| crystal | space group | system | theory | remark | surface energy γ [J/m^2] |
|---|---|---|---|---|---|
| In4GaAs3Sb2 | R3m | (11-20) surface, 8.7 Å film | HSE12+SOC | doubtful: it includes the strain energy of another functional's geometry | 0.4 |
| (100)-oriented orthorhombic Ba$_{5}$Se$_{4}$Te surface | Immm | 4.7 Å thick | r2SCAN | - | 0.5 |
| (110)-oriented cubic BiNa$_{2}$Rb surface | Fm$\bar{3}$m | 11.3 Å thick | PBEsol | - | 0.3 |
| (010)-oriented monoclinic InPdBa surface | C2/m | 7.1 Å thick | PET-OMat-S (machine-learned potential) | - | 0.6 |